DFT results

Within PBEsol, tetragonal Ge2 Hf1 Ni2 Pd1 (P4mm) (under +1.2% shear between [100] and [001]) is found to have an average nearest-neighbor distance of 2.447 angstrom, a minimum first-shell distance around Pd of 2.539 angstrom and a distance from Pd to its farthest first-shell neighbor of 2.884 angstrom.

orthorhombic TiNiSi (Pnma) (-1.5% biaxial strain in the (010) plane, other dimensions held) was studied in PBEsol, where its average nearest-neighbor distance equals 2.357 angstrom, its minimum first-shell distance around Si equals 2.266 angstrom and its distance from Si to its farthest first-shell neighbor equals 2.590 angstrom.

24R-SiC (+2.4% equibiaxial strain in (101̄0), other strain components zero) was studied in PBE, where its average nearest-neighbor distance equals 1.911 angstrom, its minimum first-shell distance around C equals 1.910 angstrom and its distance from C to its farthest first-shell neighbor equals 1.945 angstrom.

Within PBE, monoclinic Ni3 Pd1 Si4 (Pm) (ε = +1% along [100], all other strain components zero) is found to have an average nearest-neighbor distance of 2.328 angstrom, a minimum first-shell distance around Ni of 2.267 angstrom and a distance from Ni to its farthest first-shell neighbor of 2.797 angstrom.

Within PBEsol, monoclinic Bi1 Fe1 O6 Sc2 (Cm) (+2% equibiaxial strain in (001), other strain components zero) is found to have an average nearest-neighbor distance of 1.948 angstrom, a minimum first-shell distance around Sc of 1.960 angstrom and a distance from Sc to its farthest first-shell neighbor of 2.110 angstrom.

monoclinic Al2 S3 (Cc) (cell parameters taken from Ga₂S₃) was studied in PBE, where its average nearest-neighbor distance equals 2.242 angstrom and its average nearest-neighbor distance at the 4-coordinate Al site equals 2.290 angstrom.

Within PBE, orthorhombic Al1 In1 N2 (Pmn2₁) (+3% equibiaxial strain in (001), other strain components zero) is found to have an average nearest-neighbor distance of 1.999 angstrom, a minimum first-shell distance around In of 2.186 angstrom and a distance from In to its farthest first-shell neighbor of 2.252 angstrom.

Within PBE, MnO (R-3m) (-3% biaxial strain in the (0001) plane, other dimensions held) is found to have an average nearest-neighbor distance of 2.174 angstrom, a minimum first-shell distance around Mn of 2.174 angstrom and a distance from Mn to its farthest first-shell neighbor of 2.174 angstrom.

trigonal B1 In1 N1 P1 (P3m1) (cell parameters taken from GaBNP) was studied in PBEsol, where its average nearest-neighbor distance equals 1.741 angstrom and its average nearest-neighbor distance at the 3-coordinate In site equals 2.045 angstrom.

Within PBE, monoclinic Nb1 O8 Ti1 V2 (C2/m) (+1% equibiaxial strain in (010), other strain components zero) is found to have an average nearest-neighbor distance of 1.966 angstrom, a minimum first-shell distance around V of 1.959 angstrom and a distance from V to its farthest first-shell neighbor of 2.035 angstrom.

orthorhombic O5 Ta2 (Pmmn) (+2.25% equibiaxial strain in (001), other strain components zero) was studied in PBEsol, where its average nearest-neighbor distance equals 1.962 angstrom, its minimum first-shell distance around Ta equals 1.934 angstrom and its distance from Ta to its farthest first-shell neighbor equals 2.243 angstrom.

Within PBE, a 2D form of Se1 Te3 W2 (+3% in-plane uniaxial strain perpendicular to the shortest lattice vector, other dimensions fixed) is found to have an average nearest-neighbor distance of 2.653 angstrom, an out-of-plane distance between the outermost atoms of 3.663 angstrom, a minimum first-shell distance around Se of 2.569 angstrom and a distance from Se to its farthest first-shell neighbor of 2.573 angstrom.

monoclinic Hf2 S6 Zr1 (C2/m) (+3% equibiaxial strain in (001), other strain components zero) was studied in PBE+D3(BJ), where its average nearest-neighbor distance equals 2.561 angstrom, its minimum first-shell distance around S equals 2.558 angstrom and its distance from S to its farthest first-shell neighbor equals 2.585 angstrom.

Within PBEsol, rhombohedral Nb2 O12 Pb2 Sr1 Zr2 (R3̄m) (cell parameters taken from Ba₂SrZr₂Nb₂O₁₂) is found to have an average nearest-neighbor distance of 2.138 angstrom and an average nearest-neighbor distance at the 12-coordinate Pb site of 2.888 angstrom.

Within PBEsol, a 2D form of Al1 Sb1 (in-plane uniaxial ε = +1.5%, ⊥ shortest lattice translation) is found to have an average nearest-neighbor distance of 2.791 angstrom, an out-of-plane distance between the outermost atoms of 5.925 angstrom, a minimum first-shell distance around Al of 2.772 angstrom, a distance from Al to its farthest first-shell neighbor of 2.812 angstrom and an in-plane transverse strain of -1.216 %.

Within PBE, monoclinic Ag1 Au6 Rb1 S4 (Cm) (ε = +2% along [010], all other strain components zero) is found to have an average nearest-neighbor distance of 2.464 angstrom, a minimum first-shell distance around Ag of 2.481 angstrom and a distance from Ag to its farthest first-shell neighbor of 2.860 angstrom.